Computed values

Calculations on a layer of atomic O on the Si-terminated tetragonal MoSi2(112) surface (9.7 O atoms/nm²) with RPBE on rescaled rev-vdW-DF2 geometries (remark: the same calculation in rev-vdW-DF2 missed its lab check on pure metals; the layer reconstructs the surface, and other reconstructions may be lower; metastable, as a structure with another adatom moved lies lower) yield a per-O average adsorption energy relative to gaseous H2O minus gaseous H2, negative if exothermic of -0.84 eV. With RPBE on rescaled rev-vdW-DF2 geometries, we obtain for an atomic O adlayer on the Si-terminated ZrSi2(021) surface (axes c < a < b, 4.9 O atoms/nm²) (remark: the same calculation in rev-vdW-DF2 missed its lab check on pure metals) a per-O average adsorption energy relative to gaseous H2O minus gaseous H2, negative if exothermic of -0.94 eV. With rev-vdW-DF2, we obtain for a layer of O adatoms on the stepped Ru(10-15) face (O coverage of 4.9 atoms/nm²) (remark: this method missed its lab check on pure metals) a per-O average adsorption energy relative to gaseous H2O minus gaseous H2, negative if exothermic of -0.60 eV.